Computed values

rVV10 predicts that an aluminum substitutional on hafnium (Al_Hf) in HfS3 (P21/m) (1/8 substitution) has a net spin magnetic moment per cell of 1 Bohr magnetons and a largest local spin magnetic moment μ_spin of 0.139 Bohr magnetons.
DFT-HSE06 gives a (010)-oriented VCsSSe2 surface (P-1) (thickness t = 13.1 Å) a computed band gap E_g of 1.86 eV.